Calculated properties

Within DFT-r2SCAN, an In atom (with a share of the trapped electrons; neighbours O at 2.19 and 2.44 Å; nearest metal Zn at 3.35 Å; 2.91 Å from the defect) at an O vacancy holding one H (charge -1; as H on metal; the missing O was bonded to 3 In; nearest metals In at 2.0 Å, In at 2.6 Å, In at 2.9 Å, Zn at 3.1 Å and In at 3.6 Å) in amorphous InGaZnO₄ with a low mass density of 4.75 g cm⁻³ (remark: not checked against measurements; a learned potential made the glass; metals trap two of the electrons, and in HSE06 such forms are almost never as stable as charge +1; without the cell's charged background, about 0.2 eV higher per unit of positive charge; with the core hole its sign may differ) is found to have an initial-state In 1s binding-energy shift (relative to its element's mean in the defect-free film) of 0.41 eV and an initial-state In 1s binding-energy shift (relative to the same atom without the defect) of 0.67 eV.